Calculated properties

ZrTaSi2 (space group P21/m) | GGA-PBEsol | mass per unit volume: 8.507 g/cm^3 | mean distance to the closest neighbouring atom: 2.536 angstrom | unit cell dimension a: 5.127 angstrom | b lattice parameter: 3.762 angstrom | cell parameter along the c axis: 6.648 angstrom | β (conventional cell): 91.41 degrees
CsPbI2Br (space group #123) | LDA | mass per unit volume: 5.078 g/cm^3 | mean distance to the closest neighbouring atom: 3.235 angstrom | unit cell dimension a: 6.180 angstrom | cell parameter along the c axis: 5.769 angstrom | d_min(Pb–any atom): 2.885 angstrom
zirconium diselenide (space group #137) | GGA-PBEsol | mass per unit volume: 5.924 g/cm^3 | mean distance to the closest neighbouring atom: 2.675 angstrom | unit cell dimension a: 4.595 angstrom | cell parameter along the c axis: 6.616 angstrom | average Se-site bond length (2 nearest neighbors): 2.675 angstrom [experimental value: ZrSe2 (hexagonal, P-3m1): density = 5.48 g/cm³]
PtAlPb (space group #74) | LDA | mass per unit volume: 12.57 g/cm^3 | mean distance to the closest neighbouring atom: 2.704 angstrom | unit cell dimension a: 5.604 angstrom | b lattice parameter: 6.091 angstrom | cell parameter along the c axis: 6.644 angstrom | average Al-site bond length (4 nearest neighbors): 2.653 angstrom